Task: estimate the PET-OMat-S (machine-learned potential) result for TiRh₂Ge₂ (I4/mmm, tetragonal).
Answer: compression modulus 148 GPa

Q: What does MACE-MPA-0 (machine-learned potential) give for MgPb2SnSe2S2 (P2/m)?
A: The compression modulus is 51 GPa.